At the TASK level, C<sub>10</sub>H<sub>6</sub>F<sub>6</sub>N<sub>2</sub>O<sub>2</sub> (P-1) shows a calculated bandgap of 3.69 eV. According to MS2, HfZr<sub>3</sub>NbN<sub>5</sub> (Imm2) has a calculated bandgap of 0.00 eV. According to SG4, RbTlCu<sub>4</sub>Cl<sub>4</sub>I<sub>2</sub> (Pm) has a calculated bandgap of 2.31 eV. According to HSEsol, C<sub>10</sub>H<sub>2</sub>F<sub>4</sub>O<sub>2</sub>S (P-1) has a calculated bandgap of 4.08 eV.